1. HfMoN [P4/nmm]: r²SCAN+rVV10 rigidity modulus 161 GPa, Young modulus 403 GPa
2. CsAuSe2 [P4/mbm]: r2SCAN meta-GGA net magnetization 0.00 μ_B/atom
3. MnBeNaF$_5$ [P-1, No. 2]: r²SCAN+U bulk modulus 49 GPa
4. GaV$_4$C$_3$ [P6$_3$/mmc, No. 194], fluorine in an interstitial position: r2SCAN meta-GGA binding energy (BE) of one additional F atom 1.33 eV, volume change on inserting one F atom 7.6 Å³, change in the cell's net magnetic moment due to a single fluorine interstitial 0.00 Bohr magnetons